Simulation summary

- scandium nickel carbide (Sc4Ni3C5) in C2/m, no. 12: r²SCAN DOS(E_F) 0.37 per eV per atom
- YHf4Ru5 intermetallic in P4/mmm, no. 123: r²SCAN formation enthalpy -0.77 eV per atom
- hafnium copper phosphide (Hf2CuP) in P21/m, no. 11: r²SCAN N(E_F) with SOC 0.51 per eV per atom, spin-orbit-corrected cohesive energy E_coh 5.70 eV per atom
- hexagonal BaSe3V: r²SCAN formation enthalpy -1.46 eV per atom
- AsCa2O7P in Cm, no. 8: r2SCAN shifted to the HSE06 gap n(0) 1.65, high-frequency dielectric constant ε_∞ 2.71, real part of the complex refractive index at 589 nm 1.66, Δn (long-wavelength limit) 0.023, 589 nm birefringence 0.024, ν_d 65
- Mn2FeN2 in I4/mmm: r²SCAN formation enthalpy -0.46 eV per atom
- C7H14INaO6 in C2221, no. 20: r2SCAN+rVV10 hole DOS effective mass 12 m_e, N_V (300 K) 1e+21 cm^-3, energy separation between the two highest valence bands 0.00 eV
- Sc4Co3Cu in P4/mmm: r²SCAN G 55.8 GPa, elastic modulus 141 GPa, transverse contraction ratio 0.26, mass density 5.47 g/cm3, bulk modulus 98.6 GPa, elastic anisotropy index Aᵁ 0.02
- calcium lanthanum tin oxide (Ca2LaSnO) in P4/mmm, no. 123: r²SCAN G 39.9 GPa, elastic modulus 99.2 GPa, transverse contraction ratio 0.24, mass density 4.94 g/cm3, bulk modulus 64.4 GPa, elastic anisotropy index Aᵁ 0.25
- CrRhTe4 in P2/m: r2SCAN+rVV10 bulk modulus K 48 GPa
- FeLi4O9P2 in C2/m, no. 12: r2SCAN+U magnetization M 0.25 μB per atom
- strontium bismuth nitride (Sr4Bi2N) in I4/mmm, no. 139: r2SCAN+rVV10 (remark: metallic, and in good metals electrons carry most of the heat) B/G ratio 1.94, longitudinal elastic wave velocity (v_l) 3.43 km/s, shear wave velocity 1.89 km/s, average sound velocity 2.11 km/s, characteristic Debye temperature Θ 198 K, minimum lattice thermal conductivity 0.40 W/(m K)